First-principles data

- Bi2AuYCs2 (space group Ibam): HSE06 calculated least direct gap 1.50 eV, calculated band gap with spin-orbit coupling 1.34 eV
- MoBO3 (space group C2/c): r2SCAN+U (remark: without scattering by spins) lattice thermal conductivity along a at 300 K by the Boltzmann equation in r2SCAN+U 36.49 W/(m K), lattice thermal conductivity along b at 300 K by the Boltzmann equation in r2SCAN+U 31.51 W/(m K), lattice thermal conductivity along c at 300 K by the Boltzmann equation in r2SCAN+U 34.24 W/(m K), lattice thermal conductivity in its best direction at 300 K by the Boltzmann equation in r2SCAN+U 40.04 W/(m K), mean lattice thermal conductivity with one isotope of each element at 300 K by the Boltzmann equation in r2SCAN+U 37.02 W/(m K)
- W3TiSi8 (space group P4/mmm): r²SCAN energy of formation -0.33 eV per atom
- Ba2TiO4 (barium orthotitanate) (space group Fmm2): r²SCAN hydrostatic piezoelectric coefficient 28.4 pC/N, least principal strain coefficient in a field along the polar axis -16.1 pC/N, largest piezoelectric shear coefficient 121.0 pC/N, largest coupling of a shear thickness vibration 43.5 %